DFT results

CdHgTe2 [P3m1, trigonal] (under uniaxial strain of +0.5% in the [11-20] direction) was studied in PET-OMAD-S (machine-learned potential), where its lowest zone-center optical phonon frequency (negative if imaginary) equals 18.90 1/cm.

PbCdPF [P4/nmm, tetragonal] was studied in optB88-vdW, where its lowest zone-center optical phonon frequency (negative if imaginary) equals 24.35 1/cm.

Sn3Si5 [R3m, rhombohedral] was studied in SevenNet-0 (machine-learned potential), where its lowest zone-center optical phonon frequency (negative if imaginary) equals 39.65 1/cm.

Sr2Pt5Cd5 [P-6m2, hexagonal] was studied in PET-OMat-S (machine-learned potential), where its lowest zone-center optical phonon frequency (negative if imaginary) equals -26.73 1/cm.

Within r²SCAN, LiCaF3 [Pm-3m, cubic] is found to have a lowest zone-center optical phonon frequency (negative if imaginary) of -27.39 1/cm, an average high-frequency dielectric constant of 2.324, a directionally averaged long-wavelength refractive index of 1.524 and a birefringence n∥ − n⊥ relative to the optic axis of 0.000.

ScInN2 [R-3m, rhombohedral] (-2.25% [0001] uniaxial strain, lateral dimensions fixed) was studied in PBEsol, where its lowest zone-center optical phonon frequency (negative if imaginary) equals 146.7 1/cm and its average high-frequency dielectric constant equals 8.994.

InGa2P3 [C222, orthorhombic] was studied in PBEsol, where its lowest zone-center optical phonon frequency (negative if imaginary) equals 72.46 1/cm.

MgCd2ZnO4 [P3m1, trigonal] was studied in PBE, where its lowest zone-center optical phonon frequency (negative if imaginary) equals 38.75 1/cm.